Calculated properties

r2SCAN predicts that WNbTa2Ge2Si6 (space group I4mm) (remark: doubtful) has an enthalpy of mixing ΔH_mix from the P4mm end members TaWGeSi3 and TaNbGeSi3 of -2.094 meV per atom.